At the transition-state theory on ωB97M-V//r2SCAN+rVV10 level, the reaction O-H* + AlCl3 → O-AlCl2* + HCl on methylated amorphous SiO2 (a model of SiOCH), with 2.8 Si-CH3 and 1.4 OH per nm² (1.45 nm² cell, gas at 10 Pa) (remark: r2SCAN+rVV10 missed its lab check on sticking probabilities; a lower path may exist; one patch of a glass that a learned potential made; the slab may have a lower form) shows a log10 of the net rate per site in s⁻¹, ignoring competing reactions (150 °C) of 3.4, a log10 of the net rate per site in s⁻¹, ignoring competing reactions (250 °C) of 4.2, a log10 of the net rate per site in s⁻¹, ignoring competing reactions (350 °C) of 4.1 and a log10 of the net rate per site in s⁻¹, ignoring competing reactions (450 °C) of 3.8.
At the transition-state theory on r2SCAN+rVV10 level, the reaction O-H* + Hf(NMe2)4 → O-Hf(NMe2)3* + HNMe2 (Hf(NMe2)4 = tetrakis(dimethylamido)hafnium) at a full inhibitor layer of aniline (bound by aniline + OH* → C6H6N* + H2O; 4.2 per nm²), less one molecule per cell, on a-HfO2 slab with 6.7 surface OH per nm² (1.19 nm² surface unit cell, gas-phase pressure of 10 Pa) (remark: not checked against measurements; a surface atom is drawn up, over an unknown barrier; an unconfirmed saddle; one patch of a glass that a learned potential made; with estimated vibrations) shows a log10 of the net rate per site in s⁻¹, ignoring competing reactions (150 °C) of -10.1, a log10 of the net rate per site in s⁻¹, ignoring competing reactions (250 °C) of -9.3 and a log10 of the net rate per site in s⁻¹, ignoring competing reactions (350 °C) of -8.8.
At the transition-state theory on optB88-vdW//r2SCAN+rVV10 level, the reaction C2H3O2* + NH3 → AcOH + NH2* at a full inhibitor layer of acetic acid (bound by AcOH → C2H3O2* + ½ H2; 7.6 per nm²) on bare Ru(0001) (1.57 nm² cell, gas at 10 Pa) (remark: r2SCAN+rVV10 missed its lab check on layers' densities and losses; includes a rearrangement of the surface) shows a log10 of the net rate per site in s⁻¹, ignoring competing reactions (150 °C) of -11.4, a log10 of the net rate per site in s⁻¹, ignoring competing reactions (250 °C) of -9.1, a log10 of the net rate per site in s⁻¹, ignoring competing reactions (350 °C) of -7.5 and a log10 of the net rate per site in s⁻¹, ignoring competing reactions (450 °C) of -6.3.
According to transition-state theory on HSE06-D3(BJ)//r2SCAN+rVV10, the reaction N-H* + HfCp(NMe2)3 → N-Hf(C5H5)(NMe2)2* + HNMe2 (HfCp(NMe2)3 = (cyclopentadienyl)tris(dimethylamido)hafnium) at a full inhibitor layer of 2,2,6,6-tetramethyl-3,5-heptanedione (enol) (bound by Hthd + NH2* → C11H19O2* + NH3; 1.7 per nm²) on amorphous Si3N4 with 4.3 NH2 and 4.3 NH per nm² (1.16 nm² cell, gas at 10 Pa) (remark: not checked against measurements; from a constrained structure, not a true saddle; its edge-sharing tetrahedra may be unusually reactive; one patch of a glass that a learned potential made; the final products' energy is unknown; the slab has a lower form; with estimated vibrations) has a log10 of the net rate per site in s⁻¹, ignoring competing reactions (150 °C) of -82.9, a log10 of the net rate per site in s⁻¹, ignoring competing reactions (250 °C) of -67.9 and a log10 of the net rate per site in s⁻¹, ignoring competing reactions (350 °C) of -57.7.